r2SCAN+SOC run on Ni₃Ir intermetallic (space group Pmm2, No. 25) finished: μ_orb of Ir (spins ∥ c) = 0.113 μ_B, Ir orbital magnetic moment (spin quantization axis along b) = 0.080 μ_B
r2SCAN+SOC run on FeGe2 (space group C2/m) finished: Fe orbital magnetic moment (spin quantization axis along b) = 0.041 μ_B, orbital moment of Fe with magnetisation in the [−0.37 0 1] direction = 0.040 μ_B
r2SCAN+SOC run on Na₅MnI₈ (sodium manganese iodide) (space group Cmmm, No. 65) finished: manganese orbital moment m_orb for S ∥ a = 0.044 μ_B
r2SCAN+SOC run on Ni3RhPt12 (space group P4/mmm) finished: μ_orb of Rh (spins ∥ c) = 0.018 μ_B, rhodium orbital moment m_orb for S ∥ a = 0.022 μ_B
r2SCAN+SOC run on Ni₄PdPt intermetallic (space group C2/m, No. 12) finished: Pd orbital magnetic moment (spin quantization axis along b) = 0.013 μ_B, orbital moment of Pd with magnetisation in the [0.52 0 1] direction = 0.031 μ_B, orbital moment of Pt with magnetisation in the [0.52 0 1] direction = 0.134 μ_B
r2SCAN+SOC run on RhPd6Ag (space group P4/mmm) finished: μ_orb of Rh (spins ∥ c) = 0.115 μ_B, rhodium orbital moment m_orb for S ∥ a = 0.113 μ_B
r2SCAN+SOC run on Sc₂IrO₆ (scandium iridium oxide) (space group P4₂/mnm, No. 136) finished: μ_orb of Ir (spins ∥ c) = -0.008 μ_B, m_orb(Ir) for M ∥ [1 −1 0] = -0.030 μ_B
r2SCAN+SOC run on NiAs-type CrSe finished: μ_orb of Cr (spins ∥ c) = -0.003 μ_B, μ_orb of Se (spins ∥ c) = 0.008 μ_B, chromium orbital moment m_orb for S ∥ a = -0.003 μ_B, selenium orbital moment m_orb for S ∥ a = 0.007 μ_B
r2SCAN+SOC run on NaTlMoBr₆ (sodium thallium molybdenum bromide) (space group P-31c, No. 163) finished: μ_orb of Tl (spins ∥ c) = 0.003 μ_B, μ_orb of Mo (spins ∥ c) = -0.036 μ_B, m_orb(Tl) for M ∥ [110] = 0.001 μ_B, m_orb(Mo) for M ∥ [110] = -0.033 μ_B, m_orb(Br) for M ∥ [110] = 0.004 μ_B
r2SCAN+SOC run on Co2AlB2 (space group Cmmm) finished: μ_orb of Co (spins ∥ c) = 0.013 μ_B, m_orb(Co) for M ∥ [2 −3 0] = 0.009 μ_B
r2SCAN+SOC run on CrFe₃B₂ (chromium iron boride) (space group Fmm2, No. 42) finished: chromium orbital moment m_orb for S ∥ a = 0.013 μ_B, μ_orb of Cr (spins ∥ c) = 0.020 μ_B
r2SCAN+SOC run on Sc₂MnPdC (scandium manganese palladium carbide) (space group P4/mmm, No. 123) finished: μ_orb of Mn (spins ∥ c) = 0.006 μ_B, Mn orbital magnetic moment (spin quantization axis along b) = -0.001 μ_B
r2SCAN+SOC run on CaCrMnC₂ (calcium chromium manganese carbide) (space group I-4m2, No. 119) finished: μ_orb of Cr (spins ∥ c) = 0.014 μ_B, μ_orb of Mn (spins ∥ c) = 0.018 μ_B, manganese orbital moment m_orb for S ∥ a = 0.006 μ_B
r2SCAN+SOC run on Rb₃FeF₆ (rubidium iron fluoride) (space group Fm-3m, No. 225) finished: m_orb(Fe) for M ∥ [1 1 −1] = 0.011 μ_B, m_orb(Fe) for M ∥ [1 −1 0] = 0.011 μ_B
r2SCAN+SOC run on La₂₁Mn₈C₁₂Bi₇ (space group Fm-3m, No. 225) finished: m_orb(Mn) for M ∥ [1 −1 −1] = 0.003 μ_B, m_orb(Mn) for M ∥ [110] = -0.004 μ_B
r2SCAN+SOC run on VNiPt intermetallic (space group Pmmm, No. 47) finished: μ_orb of Ni (spins ∥ c) = 0.007 μ_B, Ni orbital magnetic moment (spin quantization axis along b) = 0.005 μ_B
r2SCAN+SOC run on Sr₄MnSn₃O₁₂ (strontium manganese tin oxide) (space group Im-3m, No. 229) finished: m_orb(Mn) for M ∥ [011] = -0.018 μ_B, manganese orbital moment m_orb for S ∥ a = -0.018 μ_B
r2SCAN+SOC run on RbFe(CO3)2 (space group R-3) finished: orbital moment of Fe with magnetisation in the [−0.63 −0.90 1] direction = 0.016 μ_B, orbital moment of Fe with magnetisation in the [0 1 0.04] direction = 0.015 μ_B
r2SCAN+SOC run on Sc₂MgFe intermetallic (space group P4/mmm, No. 123) finished: μ_orb of Fe (spins ∥ c) = 0.051 μ_B, iron orbital moment m_orb for S ∥ a = 0.053 μ_B
r2SCAN+SOC run on FePd5 (space group P-62m) finished: μ_orb of Fe (spins ∥ c) = 0.065 μ_B, iron orbital moment m_orb for S ∥ a = 0.062 μ_B
r2SCAN+SOC run on stannite Cu₂MnGeTe₄ finished: orbital moment of Mn with magnetisation in the [0 −0.09 1] direction = 0.030 μ_B, manganese orbital moment m_orb for S ∥ a = 0.021 μ_B
r2SCAN+SOC run on Fe₂NiB₂ (iron nickel boride) (space group Cmmm, No. 65) finished: iron orbital moment m_orb for S ∥ a = 0.038 μ_B, μ_orb of Fe (spins ∥ c) = 0.045 μ_B
r2SCAN+SOC run on Ni₄IrCu intermetallic (space group C2/m, No. 12) finished: Ir orbital magnetic moment (spin quantization axis along b) = 0.113 μ_B, Cu orbital magnetic moment (spin quantization axis along b) = -0.004 μ_B, m_orb(Ir) for M ∥ [4 0 −1] = 0.103 μ_B, m_orb(Cu) for M ∥ [4 0 −1] = 0.003 μ_B
r2SCAN+SOC run on NiAs-type MnSe finished: μ_orb of Mn (spins ∥ c) = 0.015 μ_B, manganese orbital moment m_orb for S ∥ a = 0.015 μ_B
r2SCAN+SOC run on YZr₂Co₉ intermetallic (space group R-3m, No. 166) finished: μ_orb of Y (spins ∥ c) = -0.025 μ_B, μ_orb of Zr (spins ∥ c) = -0.027 μ_B, yttrium orbital moment m_orb for S ∥ a = -0.016 μ_B, zirconium orbital moment m_orb for S ∥ a = -0.025 μ_B
r2SCAN+SOC run on Sr2Mn(BO3)2 (space group R-3m) finished: m_orb(Mn) for M ∥ [1 2 −3] = 0.002 μ_B, manganese orbital moment m_orb for S ∥ a = 0.002 μ_B
r2SCAN+SOC run on beta-CoAl finished: cobalt orbital moment m_orb for S ∥ a = 0.020 μ_B, Co orbital magnetic moment (spin quantization axis along b) = 0.027 μ_B
r2SCAN+SOC run on ScMnGa (space group Imma) finished: μ_orb of Mn (spins ∥ c) = 0.009 μ_B, Mn orbital magnetic moment (spin quantization axis along b) = 0.008 μ_B
r2SCAN+SOC run on Hf₅CoSn₃ intermetallic (space group P6₃/mcm, No. 193) finished: μ_orb of Sn (spins ∥ c) = 0.001 μ_B, tin orbital moment m_orb for S ∥ a = 0.002 μ_B
r2SCAN+SOC run on Cr₃MnNi₁₂ intermetallic (space group P4/mmm, No. 123) finished: μ_orb of Mn (spins ∥ c) = 0.014 μ_B, manganese orbital moment m_orb for S ∥ a = 0.014 μ_B
r2SCAN+SOC run on Mn₂Co₅SiB₂ (space group P4/mbm, No. 127) finished: μ_orb of Mn (spins ∥ c) = 0.012 μ_B, manganese orbital moment m_orb for S ∥ a = 0.015 μ_B
r2SCAN+SOC run on LaTiPt2Zn (space group I-4m2) finished: μ_orb of La (spins ∥ c) = -0.016 μ_B, μ_orb of Ti (spins ∥ c) = 0.022 μ_B, lanthanum orbital moment m_orb for S ∥ a = -0.011 μ_B